[DFT (r2SCAN)] NiVO3 (#107): formation enthalpy = -1.95 eV atom⁻¹
[r2SCAN+U+rVV10] Cs2HgCrCl6 (#139): formation enthalpy = -1.63 eV atom⁻¹
[r2SCAN+U] KCoO2 (#129): formation enthalpy = -1.44 eV atom⁻¹
[HSEsol] InOCl (indium oxide chloride) (#59): formation enthalpy = -1.53 eV atom⁻¹
[r2SCAN+rVV10] MoO3 (molybdic anhydride) (#157): formation enthalpy = -2.07 eV atom⁻¹; vs experimental value: MoO3 (orthorhombic MoO3 type, Pnma): formation enthalpy = -180.3 kcal/mol, or -1.955 eV/atom (298 K)
[DFT (r2SCAN)] CaSnN2 (#194): formation enthalpy = -0.56 eV atom⁻¹
[DFT (r2SCAN)] KLi3PbO4 (I4/m): formation enthalpy = -1.65 eV atom⁻¹
[hybrid DFT (HSE06)] NaAg(OH)2 (C2/m): formation enthalpy = -0.97 eV atom⁻¹
[r2SCAN+D4] Hg4SeS3 (#6): formation enthalpy = -0.22 eV atom⁻¹
[DFT (r2SCAN)] EuCuTeF (P4/nmm): formation enthalpy = -2.06 eV atom⁻¹
[r2SCAN+D4] AuSbCl7 (#5): formation enthalpy = -0.72 eV atom⁻¹
[DFT (r2SCAN)] Rh2Be (#139): formation enthalpy = -0.37 eV atom⁻¹
[DFT (PBE)] Cs2PdI6 (#139): formation enthalpy = -0.80 eV atom⁻¹
[r2SCAN+U] SnMoF5 (#15): formation enthalpy = -2.61 eV atom⁻¹
[DFT (r2SCAN)] LaMgIrIn4 (#123): formation enthalpy = -0.47 eV atom⁻¹
[DFT (r2SCAN)] Na3ScIr2O9 (P-3m1): formation enthalpy = -1.60 eV atom⁻¹